DFT results

- TiSi2 (titanium disilicide) in Fddd, randomly distributed Mg_Ti substitutional defects, 11.9 defects per 100 lattice sites, i.e. 36% of the Ti sublattice: PBEsol typical Mg–Mg nearest-neighbor distance 3.20 Å, typical shortest Mg–Ti distance for each Mg atom 3.20 Å, typical shortest Mg–Si distance for each Mg atom 2.63 Å, typical Ti–Ti nearest-neighbor distance 3.22 Å, typical shortest Ti–Si distance for each Ti atom 2.54 Å, typical Si–Si nearest-neighbor distance 2.51 Å